When cubic MoAl<sub>12</sub>(001) in Im-3 (7.6-Å-thick slab) is calculated with PET-OMAD-S (machine-learned potential), the surface energy γ is 1.3 J m-2.
When orthorhombic Zr<sub>4</sub>CN<sub>3</sub> in Cmmm is calculated with WC, the average DOS within approximately ±0.4 eV of the Fermi level is 0.295 states/eV per atom.